Formula, Space group, Theory, Result
Ba4GeAt4, "C2/m, No. 12", r2SCAN+rVV10, mean Ba Bader volume 31.5 Å^3; mean Ge Bader volume 53.8 Å^3; mean At Bader volume 62.4 Å^3
Ga3Ti12Ge, "Pmmm, No. 47", DFT (r2SCAN), mean Ti Bader volume 13.8 Å^3; mean Ga Bader volume 23.2 Å^3; mean Ge Bader volume 24.1 Å^3
In2Co3Ge2, "C2/m, No. 12", DFT (r2SCAN), mean Co Bader volume 12.9 Å^3; mean In Bader volume 19.8 Å^3; mean Ge Bader volume 16.6 Å^3
C17H12Cl2N2O2Pb, "P-1, No. 2", r2SCAN+rVV10, mean N Bader volume 13.5 Å^3; mean H Bader volume 6.3 Å^3; mean Pb Bader volume 25.2 Å^3; mean C Bader volume 10.5 Å^3; mean O Bader volume 16.3 Å^3; mean Cl Bader volume 31.8 Å^3
C3H7O5P, P21/c, r2SCAN+rVV10, mean C Bader volume 7.8 Å^3; mean H Bader volume 3.9 Å^3; mean P Bader volume 3.5 Å^3; mean O Bader volume 17.4 Å^3
ZnIr2Y4, "R-3m, No. 166", DFT (r2SCAN), mean Y Bader volume 16.6 Å^3; mean Ir Bader volume 37.0 Å^3; mean Zn Bader volume 20.9 Å^3
AgPt4Eu, "F-43m, No. 216", DFT (r2SCAN), mean Eu Bader volume 16.6 Å^3; mean Pt Bader volume 18.7 Å^3; mean Ag Bader volume 17.7 Å^3
C14H11N3S2, "P-1, No. 2", r2SCAN+rVV10, mean C Bader volume 9.8 Å^3; mean H Bader volume 6.2 Å^3; mean N Bader volume 13.9 Å^3; mean S Bader volume 26.9 Å^3
C6H5N3O2, "P212121, No. 19", r2SCAN+rVV10, mean C Bader volume 10.5 Å^3; mean H Bader volume 5.6 Å^3; mean O Bader volume 16.9 Å^3; mean N Bader volume 8.9 Å^3
bismuth zinc titanate, "P4mm, No. 99", DFT (r2SCAN), mean Bi Bader volume 18.8 Å^3; mean Zn Bader volume 10.0 Å^3; mean Ti Bader volume 7.5 Å^3; mean O Bader volume 13.2 Å^3
Ag3Ca5, "P63/mcm, No. 193", DFT (r2SCAN), mean Ca Bader volume 18.4 Å^3; mean Ag Bader volume 48.5 Å^3
Cu2CaBaAs2, "P-3m1, No. 164", DFT (r2SCAN), mean Ba Bader volume 26.6 Å^3; mean Ca Bader volume 13.6 Å^3; mean Cu Bader volume 17.7 Å^3; mean As Bader volume 29.1 Å^3
Pb3La5, "P63/mcm, No. 193", DFT (r2SCAN), mean La Bader volume 29.4 Å^3; mean Pb Bader volume 45.9 Å^3
PtPdP, "Pnma, No. 62", DFT (r2SCAN), mean Pd Bader volume 15.2 Å^3; mean Pt Bader volume 17.5 Å^3; mean P Bader volume 12.6 Å^3
C3H10Cd2N2Se2, Cmc21, r2SCAN+rVV10, mean N Bader volume 14.0 Å^3; mean H Bader volume 6.2 Å^3; mean Cd Bader volume 20.7 Å^3; mean C Bader volume 8.1 Å^3; mean Se Bader volume 36.2 Å^3
Sc6PSe3S2, C2/m, DFT (r2SCAN), mean Sc Bader volume 11.1 Å^3; mean P Bader volume 27.0 Å^3; mean Se Bader volume 29.0 Å^3; mean S Bader volume 25.3 Å^3